Calculated properties

When the bimolecular gas-phase exchange ZrCl<sub>4</sub> + BBr<sub>3</sub> → ZrBrCl<sub>3</sub> + BBr<sub>2</sub>Cl is calculated with ωB97X-D3(BJ), the distance between the Zr and Cl atoms of the reacting bond in the first reactant is 2.31 Å, the Mayer bond order in reactant 1 of the Zr–Cl bond involved in the reaction is 1.12, the Hirshfeld atomic charge on zirconium in reactant 1 is 0.63 e, the B–Br bond length (reacting bond, second reactant) is 1.89 Å, the B–Br Mayer bond order in the second reactant (reacting bond) is 1.38 and the Hirshfeld charge at the B center of the second reactant is 0.09 e. When a C atom (in a molecule with no bond to the surface; bonded to 2 H, N and C; one of 3 alike) of intact adsorbed NEt3 on bare Cu(111) (coverage 1.14 per nm²) is calculated with r2SCAN on r2SCAN+rVV10 geometries, the ground-state q<sub>Bader</sub>(C) is 0.38 e.